Crystal & System & Functional & Remark & Result \\
\hline
Zn diffusion along the Σ5 (210)[001] symmetric tilt grain boundary in fcc Rh & - & RPBE & the same calculation in r2SCAN missed its lab check & activation energy Q for diffusion parallel to [001], incl. any defect formation 1.63 eV; activation energy Q for diffusion parallel to [1$\bar{2}$0], incl. any defect formation 2.03 eV; minimum activation energy over directions, referenced to bulk diffusion -1.61 eV; E$_a$,gb(min) − E$_a$,bulk + ΔE$_{seg}$ -1.85 eV \\
O diffusion in bulk hcp Ti & - & r²SCAN & this method missed its lab check & activation energy for diffusion (including any defect formation energy) 2.26 eV \\
Th diffusion in bulk Ir & - & PBEsol & the same calculation in r2SCAN missed its lab check & activation energy for diffusion (including any defect formation energy) 3.38 eV \\
diffusion of Ag along the Cu(111)–TaN(0001) coincidence boundary, with N-terminated WC-type TaN & coincidence-site match of 4:3 surface cells, θ = 30°, TaN strain -0.6%, -0.6% & RPBE & the same calculation in r2SCAN missed its lab check; an idealized interface & activation energy Q for diffusion parallel to [$\bar{1}$01], incl. any defect formation 0.81 eV; activation energy Q for diffusion parallel to [1$\bar{2}$1], incl. any defect formation 0.81 eV; minimum activation energy over directions, referenced to bulk diffusion -0.75 eV; E$_a$,gb(min) − E$_a$,bulk + ΔE$_{seg}$ -0.83 eV \\
Si diffusion along the symmetrical [1$\bar{1}$0] tilt boundary (Σ = 3, (112) boundary plane) in body-centred cubic W & - & RPBE & the same calculation in r2SCAN missed its lab check & activation energy Q for diffusion parallel to [1$\bar{1}$0], incl. any defect formation 4.43 eV; activation energy Q for diffusion parallel to [11$\bar{1}$], incl. any defect formation 4.36 eV; minimum activation energy over directions, referenced to bulk diffusion -0.33 eV; E$_a$,gb(min) − E$_a$,bulk + ΔE$_{seg}$ -0.69 eV \\
W diffusion along the Σ13 (510)[001] symmetric tilt grain boundary in bcc Mo & - & PBEsol & the same calculation in r2SCAN missed its lab check & activation energy Q for diffusion parallel to [001], incl. any defect formation 2.62 eV; activation energy Q for diffusion parallel to [1$\bar{5}$0], incl. any defect formation 4.23 eV \\
B diffusion along the coincidence interface of Mo(110) with Si-terminated 3C-SiC(111) & coincidence-site match of 6:5 surface cells, θ = 19.5°, SiC strain 2.3%, 0.2% & r²SCAN & this method missed its lab check; an idealized interface; some host atoms leave their sites in the lowest form & activation energy Q for diffusion parallel to [$\bar{1}$11], incl. any defect formation 1.11 eV; activation energy Q for diffusion parallel to [1$\bar{1}$2], incl. any defect formation 1.88 eV; minimum activation energy over directions, referenced to bulk diffusion -0.17 eV; E$_a$,gb(min) − E$_a$,bulk + ΔE$_{seg}$ -2.30 eV \\
N diffusion along the coincidence interface of Rh(111) with N-terminated wurtzite AlN(000-1) & coincidence-site match of 4:3 surface cells, θ = 30°, AlN strain -0.1%, -0.1% & RPBE & the same calculation in r2SCAN missed its lab check; an idealized interface & activation energy Q for diffusion parallel to [$\bar{1}$01], incl. any defect formation 1.15 eV; activation energy Q for diffusion parallel to [1$\bar{2}$1], incl. any defect formation 1.15 eV; minimum activation energy over directions, referenced to bulk diffusion 0.02 eV; E$_a$,gb(min) − E$_a$,bulk + ΔE$_{seg}$ -0.59 eV \\
S diffusion along the coincidence interface of Mo(001) with TiN(001) & coincidence-site match of 8:9 surface cells, θ = 45°, TiN strain -0.7%, -0.7% & r²SCAN & this method missed its lab check; an idealized interface & activation energy Q for diffusion parallel to [010], incl. any defect formation 1.96 eV; activation energy Q for diffusion parallel to [$\bar{1}$00], incl. any defect formation 1.96 eV; minimum activation energy over directions, referenced to bulk diffusion -0.93 eV; E$_a$,gb(min) − E$_a$,bulk + ΔE$_{seg}$ -3.72 eV \\
Co diffusion along the Σ7 (21-30)[0001] symmetric tilt grain boundary in hcp Ru & - & RPBE & the same calculation in r2SCAN missed its lab check & activation energy Q for diffusion parallel to [4$\bar{5}$10], incl. any defect formation 3.44 eV \\